tantalum pentoxide (space group Cmmm), +5.4% shear strain between [100] and [010] by r2SCAN -> energy relative to the unstrained cell 1.944 meV/atom, shear stress 0.867 GPa
α-germanium nitride, +1.2% uniaxial strain along [11-20] by r2SCAN -> energy relative to the unstrained cell 1.425 meV/atom, uniaxial stress, positive in tension 3.083 GPa
TiGeO4 (space group I-4m2), -1.2% biaxial strain in the (110) plane by SG4 -> energy relative to the unstrained cell 2.720 meV/atom, mean in-plane stress, positive in tension -3.093 GPa
yttrium orthoaluminate perovskite, +1.2% uniaxial strain along [100] by PBEsol -> energy relative to the unstrained cell 1.053 meV/atom, uniaxial stress, positive in tension 2.776 GPa
ordered W0.75Mo0.25S0.75Se1.25 (space group P3m1), +1% biaxial strain in the (0001) plane by r²SCAN+D3(BJ) -> energy relative to the unstrained cell 3.134 meV/atom, mean in-plane stress, positive in tension 2.534 GPa
rhodium (space group P63/mmc), +1% biaxial strain in the (0001) plane by MEAM (force field) -> energy relative to the unstrained cell 4.959 meV/atom, mean in-plane stress, positive in tension 5.646 GPa
Fe3Co2 (space group C2/m), +2.4% biaxial strain in the (001) plane by MEAM (force field) -> energy relative to the unstrained cell 14.92 meV/atom, mean in-plane stress, positive in tension 7.939 GPa
GaIn5AsPSb4 (space group Cm), -0.5% uniaxial strain along [100] by r2SCAN -> energy relative to the unstrained cell 0.122 meV/atom, uniaxial stress, positive in tension -0.250 GPa